Crystal & System & Theory & Remark & Result \\
\hline
Si & substitutional C atom complexed with a substitutional In atom, charge 0, spin 1/2, about Cs symmetry, nucleus: Si with 3 Si at 2.32 to 2.34 Å and 1 In at 2.61 Å, with the most spin, mean of 2 alike & r2SCAN on HSE06 geometries & the cell is far too small for this state; the isotropic part lacks core polarization & ²⁹Si a_iso -16.6 MHz; axial spin-dipolar term b of the ²⁹Si A-tensor (A∥ = a_iso + 2b) -8.88 MHz \\
all-amorphous HfO2-on-InGa3Zn2O8 stack & O atom (bonded to 3 Hf at 2.05 to 2.30 Å; 2.6 Å from the defect's centre; 1.7 Å into the amorphous HfO2 from the interface) at an O vacancy (charge +2; 1.1 Å into the amorphous HfO2 from the interface) in a stack & r2SCAN ΔSCF on HSE06 geometries & atoms' shifts narrowly missed their lab check; one small model of the interface; includes a wider rearrangement of the stack & oxygen 1s binding energy minus its average over the interior of the amorphous HfO2 lacking the defect 0.57 eV \\